DFT results

r2SCAN+rVV10 predicts that S substituting for O (next to 2 Ni) in Y2Ni2O7 (space group Fd-3m) (1 in 28) has a substitution energy E_sub of 3.47 eV.

vdW-DF-C09 gives potassium at the barium position (K_Ba) in Ba2Nb5O9 (space group P4/mmm, tetragonal) (1 in 4) (remark: doubtful: it includes the strain energy of another functional's geometry) a substitution energy E_sub of 1.87 eV.

mBEEF gives sulfur at the phosphorus position (S_P) in Ti4P3 (space group I-43d, cubic) (1 in 12) a substitution energy E_sub of 0.12 eV.

HSE06 gives silver at the magnesium position (Ag_Mg) in Ca2MgPt4Al3 (space group P-4m2, tetragonal) (1 in 4) a substitution energy E_sub of 1.04 eV.

r2SCAN gives indium at the zinc position (In_Zn) in ZnSiO3 (space group R3m, rhombohedral) (1 in 7) (remark: doubtful) a substitution energy E_sub of 1.50 eV.

LDA gives As substituting for Si in Sc3SiC (space group Pm-3m) (1 in 7) (remark: doubtful: it includes the strain energy of another functional's geometry) a substitution energy E_sub of -0.61 eV.

r2SCAN predicts that Sb substituting for Mo in La2MoO5 (space group I4/m) (1 in 4) has a substitution energy E_sub of 2.50 eV.

HSE06 gives indium at the calcium position (In_Ca) in B1 CaO (1 in 27) a substitution energy E_sub of 4.91 eV.

PBEsol gives Mo substituting for Nb (site 2 of 2) in Ti2Si3Nb2C7 (space group Cm) (1 in 6) a substitution energy E_sub of 0.80 eV.

r2SCAN predicts that bismuth at the antimony position (Bi_Sb) in Pd5Cu2Sb (space group Fmmm, orthorhombic) (1 in 4) has a substitution energy E_sub of 0.85 eV.

PBEsol gives cadmium at the gold position (Cd_Au) (site 1 of 3) in Sr2MgAu4In3 (space group C222, orthorhombic) (1 in 12) a substitution energy E_sub of 0.41 eV.

LDA predicts that iron at the silicon position (Fe_Si) in chalcopyrite MgSiAs2 (1 in 8) (remark: doubtful: it includes the strain energy of another functional's geometry) has a substitution energy E_sub of 2.09 eV.

PBEsol predicts that cobalt at the nickel position (Co_Ni) in Hf2TiNi4Si4 (space group Immm, orthorhombic) (1 in 12) has a substitution energy E_sub of 0.08 eV.

HSE06 predicts that niobium at the antimony position (Nb_Sb) in SnSb2Te4 (space group R-3m, rhombohedral) (1 in 8) (remark: doubtful: it includes the strain energy of another functional's geometry) has a substitution energy E_sub of -0.36 eV.

HSE06 gives gallium at the zinc position (Ga_Zn) in Nb4ZnC2P (space group P-6m2, hexagonal) (1 in 4) a substitution energy E_sub of -0.77 eV.

r2SCAN+SOC gives lead at the platinum position (Pb_Pt) (11-fold site) in Pt2Ge (space group P31m, trigonal) (1 in 18) (remark: doubtful: it includes the strain energy of another functional's geometry) a substitution energy E_sub of 1.57 eV.

r2SCAN+rVV10 gives V substituting for Nb in NbNi5 (space group F-43m) (1 in 4) a substitution energy E_sub of 1.16 eV.

r2SCAN gives hafnium at the zirconium position (Hf_Zr) in LaZrSi (space group P4/nmm, tetragonal) (1 in 8) a substitution energy E_sub of 0.15 eV.

PBEsol predicts that phosphorus at the sulfur position (P_S) (site 1 of 2) in ordered ScSe0.25S0.75 (space group Cmmm, orthorhombic) (1 in 12) has a substitution energy E_sub of 0.56 eV.

SevenNet-0 (machine-learned potential) gives cadmium at the zinc position (Cd_Zn) (site 1 of 3) in HgZn2O3 (space group Fdd2, orthorhombic) (1 in 8) a substitution energy E_sub of 0.75 eV.

r2SCAN predicts that scandium at the titanium position (Sc_Ti) in TiAu2 (space group I4/mmm, tetragonal) (1 in 9) has a substitution energy E_sub of -1.18 eV.

rMS-RPBEl predicts that nickel at the titanium position (Ni_Ti) (next to 9 Pd and 5 Ti) in Ti3Pd5 (space group P4/mmm, tetragonal) (1 in 12) (remark: doubtful: it includes the strain energy of another functional's geometry) has a substitution energy E_sub of 1.23 eV.

r2SCAN gives phosphorus at the nitrogen position (P_N) (site 4 of 4) in YScN2 (space group Cmmm, orthorhombic) (1 in 24) a substitution energy E_sub of 2.63 eV.

LDA predicts that iodine at the tellurium position (I_Te) in Sc6CrTe2 (space group P-62m, hexagonal) (1 in 6) (remark: doubtful: it includes the strain energy of another functional's geometry) has a substitution energy E_sub of 0.88 eV.

r2SCAN predicts that germanium at the arsenic position (Ge_As) (site 7 of 7) in In5Ga2As7 (space group P1, triclinic) (1 in 14) has a substitution energy E_sub of 1.35 eV.

r2SCAN+rVV10 predicts that copper at the lead position (Cu_Pb) (site 2 of 2) in Pb3O4 (space group Pbam, orthorhombic) (1 in 12) has a substitution energy E_sub of 1.81 eV.

PBEsol gives Hf substituting for In in AgInTe2 (space group I-42d) (1 in 8) a substitution energy E_sub of 0.38 eV.

LDA gives selenium at the arsenic position (Se_As) (site 6 of 6) in GaAlBAs3 (space group Pm, monoclinic) (1 in 24) (remark: doubtful: it includes the strain energy of another functional's geometry) a substitution energy E_sub of 0.70 eV.

PBEsol predicts that lead at the gallium position (Pb_Ga) in Mg2GaSbN4 (space group Pmn21, orthorhombic) (1 in 4) has a substitution energy E_sub of 3.42 eV.

LDA predicts that Cd substituting for In in RuIn2 (space group P4/mmm) (1 in 16) (remark: doubtful: it includes the strain energy of another functional's geometry) has a substitution energy E_sub of 0.32 eV.

PBEsol predicts that lanthanum at the europium position (La_Eu) in CsEuF3 (space group Pm-3m, cubic) (1 in 8) has a substitution energy E_sub of 1.02 eV.

r2SCAN+D3(BJ)-ATM predicts that antimony at the tellurium position (Sb_Te) in K2PtTe2 (space group C2/m, monoclinic) (1 in 14) (remark: doubtful: it includes the strain energy of another functional's geometry) has a substitution energy E_sub of 1.31 eV.